{"formula": "Co2AuS4", "sg": "I41/amd", "case": "neutral Au vacancy, 28-atom cell", "xc": "r2SCAN", "density of states N(E) averaged over approximately E_F ± 0.4 eV [states/eV per atom]": 0.510}
{"formula": "perovskite SrFeO3", "case": "Zn on the Fe site (Zn_{Fe}), site fraction 1/8", "xc": "PBEsol+DMFT", "largest local d moment surviving at long times in the paramagnet [μ_B]": 3.654, "largest instantaneous d-electron local moment [μ_B]": 3.829}
{"formula": "Mg3CdHf4Bi4 intermetallic", "sg": "No. 38", "xc": "r2SCAN", "formation energy from the elements [eV per atom]": -0.24}
{"formula": "Ca2Au2Zn intermetallic", "sg": "No. 127", "case": "(100) face, d_slab = 3.7 Å", "xc": "PBEsol+D3", "work function Φ [eV]": 2.84}
{"formula": "ZnSnSb2 (zinc tin antimonide)", "sg": "No. 122", "case": "Ta on the Sn site (Ta_{Sn}), site fraction 1/8", "xc": "r2SCAN", "net magnetic moment of the simulation cell (spin only) [μ_B]": 1, "maximum site-projected spin moment [μ_B]": 0.641}
{"formula": "Ti5Mo3C2N2", "sg": "No. 5", "case": "B on the C site (B_{C}) (next to 3 Mo and 3 Ti), site fraction 1/6", "xc": "HSE06", "density of states N(E) averaged over approximately E_F ± 0.4 eV [states/eV per atom]": 0.387}
{"formula": "YSc2Rh3 intermetallic", "sg": "No. 123", "xc": "r2SCAN", "lattice parameter a [angstrom]": 3.253, "c lattice constant [angstrom]": 9.996}
{"formula": "YSiO", "sg": "No. 166", "xc": "HLE17", "theoretical widest band gap in the vicinity of the Fermi level [eV]": 0.988, "theoretical energy gap between occupied and unoccupied states [eV]": 0.988}